First-principles data

orthorhombic Cd3TeSe2 (Cmc2_1) was studied in r2SCAN+rVV10, where its density equals 5.68 g/cm^3, its E_compound − E_competing phases equals 6 meV atom⁻¹ and its energy of cohesion equals 2.62 eV/atom. Ba3Zr2O7 (I4/mmm) was studied in DFT (r2SCAN), where its density equals 6.08 g/cm^3, its E_compound − E_competing phases equals -1 meV atom⁻¹ and its energy of cohesion equals 6.59 eV/atom. Within DFT (r2SCAN), ZrTa5C5H (Cm) (no spin) is found to have a density of 12.97 g/cm^3, an energy of cohesion of 7.87 eV/atom and an electronic DOS g(E_F) of 0.252 per eV per atom. rhombohedral NaNdO2 (R-3m) was studied in DFT (r2SCAN), where its density equals 5.41 g/cm^3 and its E_compound − E_competing phases equals 42 meV atom⁻¹. Cu2B2Se3S (C2) was studied in DFT (r2SCAN), where its density equals 5.37 g/cm^3, its E_compound − E_competing phases equals 43 meV atom⁻¹ and its energy of cohesion equals 4.08 eV/atom. monoclinic AgCd2GaSe4 (Cm) was studied in r2SCAN+rVV10, where its density equals 5.64 g/cm^3, its E_compound − E_competing phases equals 50 meV atom⁻¹ and its energy of cohesion equals 3.03 eV/atom. When AgCd2GaSe4 (orthorhombic wurtzite superstructure) is measured, the density is 5.763 g/cm³ (calculated from lattice parameters). Within DFT (r2SCAN), monoclinic SrCa7V8O16 (C2) is found to have a density of 4.60 g/cm^3, an E_compound − E_competing phases of 58 meV atom⁻¹ and an energy of cohesion of 5.78 eV/atom. beta-USi2 (P6/mmm) was studied in DFT (r2SCAN), where its density equals 8.77 g/cm^3, its E_compound − E_competing phases equals -31 meV atom⁻¹, its energy of cohesion equals 5.36 eV/atom and its electronic DOS g(E_F) equals 0.69 per eV per atom. Measurements on it find a density of 9.25 g/cm³ (β, hexagonal, theoretical density). Within r2SCAN+rVV10, BiInSe3 (R3m) is found to have a density of 6.85 g/cm^3, an E_compound − E_competing phases of 4 meV atom⁻¹ and an energy of cohesion of 3.21 eV/atom. anti-Ruddlesden–Popper Ca4As2O (I4/mmm) was studied in r2SCAN+rVV10, where its density equals 3.47 g/cm^3, its E_compound − E_competing phases equals -54 meV atom⁻¹ and its energy of cohesion equals 4.53 eV/atom. trigonal CaAl2Si2 (P-3m1) was studied in DFT (r2SCAN), where its density equals 2.37 g/cm^3, its E_compound − E_competing phases equals -69 meV atom⁻¹, its energy of cohesion equals 4.08 eV/atom and its electronic DOS g(E_F) equals 0.09 per eV per atom. Within DFT (r2SCAN), monoclinic Mg2WN3 (C2/c) is found to have a density of 6.44 g/cm^3, an E_compound − E_competing phases of 137 meV atom⁻¹, an energy of cohesion of 5.23 eV/atom and an electronic DOS g(E_F) of 0.07 per eV per atom.